Computed values

rhombohedral InHgPSe (R3m) by r²SCAN+rVV10 => largest eigenvalue of κ_lat (r2SCAN, phonon BTE, T = 300 K) 2.20 W/(m K)
monoclinic ordered ZnSnSb0.5As1.5 (C2) by r²SCAN+rVV10 => largest eigenvalue of κ_lat (r2SCAN, phonon BTE, T = 300 K) 13.47 W/(m K), Δκ_L/κ_L from natural to isotopically pure composition (r2SCAN+vdW, 300 K) 2.32 %